Simulation summary

Al2O3 in the amorphous state, reaction Al-O + H2 → Al-H + H-O of one molecule with one Al-O bond, scission of a representative 1.78 Å bond, with 5 O around the attacked aluminum and 3 Al around the leaving oxygen, whose other bonds lie 129° and 136° from it by r²SCAN+rVV10 (remark: this method missed its lab check on reaction energies; a learned potential made the glass; other bonds change too; the search is unsure in glasses with a metal; the attacked bond doesn't fully break) → E(product) − E(empty glass) − E(free molecule) 1.80 eV
bare Ru(0001), reaction RuO4 → RuO4* (between the inhibitors) at a full inhibitor layer of ethanethiol (bound by EtSH → C2H5S* + ½ H2; 6.3 per nm²), 1.57 nm² cell by optB88-vdW//r²SCAN+rVV10 (remark: not checked against measurements; the inhibitors move aside, over an unknown barrier) → ΔE, separated reactants → adsorbed products -2.07 eV
dehydrated amorphous SiO2 with 1.4 free OH groups per nm² and strained, exposed Si atoms, reaction O-H* + GeCl4 → O-GeCl3* + HCl, 1.45 nm² surface unit cell by HSE06-D3(BJ)//r²SCAN+rVV10 (remark: not checked against measurements; one patch of a glass that a learned potential made; the slab has a lower form) → ΔE, separated reactants → adsorbed products -0.48 eV, energy of the separated products relative to the separated reactants -0.17 eV, E_des of the gaseous product 0.31 eV
reaction Rh(MeCp)* + H* → Rh* + MeCpH* on Rh(211), MeCpH: 1-methylcyclopentadiene by optB88-vdW//rev-vdW-DF2 (remark: this method puts whole depositions too far uphill) → ΔE_r (each adsorbed species calculated separately) 0.29 eV
otherwise clean InP(001) with the (2×4) mixed-dimer reconstruction, reaction C2H5* + H* → C2H6(g) (recombinative desorption) at the two atoms of one dimer (In-C2H5 and P-H), surface cell area 2.77 nm² by HSE06-D3(BJ)//r²SCAN+rVV10 (remark: not checked against measurements; the surface rearranged as it relaxed) → ΔE to the non-interacting products (reaction energy) -0.09 eV, energy of reaction to the adsorbed products (desorption not included) -0.30 eV, desorption energy of the gas-phase product 0.21 eV
the reaction CCHCHCHCHCC* → CCHCHCCHCC* + H* on Mo(110) by optB88-vdW//rev-vdW-DF2 (remark: not checked against measurements) → ΔE_r (each adsorbed species calculated separately) -0.27 eV
reaction Ti(CH3CH(CH3)OH)N* → TiN* + CH3CH(CH3)OH* on N/Ti-terminated TiN(100) by optB88-vdW//rev-vdW-DF2 (remark: this method puts whole depositions too far uphill) → ΔE_r (each adsorbed species calculated separately) 0.44 eV
otherwise hydrogen-terminated Si(110) surface, reaction Ge2H5* → GeH* + GeH4(g) (elimination from an adsorbed fragment; the group's GeH3 leaves with one of its own H atoms) at two bonded surface atoms (Si-Ge2H5 and Si-H), surface cell area 1.25 nm² by ωB97M-V//r²SCAN+rVV10 (remark: not checked against measurements) → ΔE to the non-interacting products (reaction energy) 1.77 eV, energy of reaction to the adsorbed products (desorption not included) 1.36 eV, desorption energy of the gas-phase product 0.41 eV